First-principles data

We ran DFT-r2SCAN on dissolved Zn in Pd2Si in P-62m (rich limits set by the pure elements or spontaneous vacancies, ignoring other compounds) (remark: this method missed its lab check) and found that its equilibrium activation energy of diffusion by Pd vacancies, from its most stable site (Pd-rich) is 5.02 eV and its equilibrium activation energy of diffusion by Pd vacancies, from its most stable site (Si-rich) is 1.54 eV.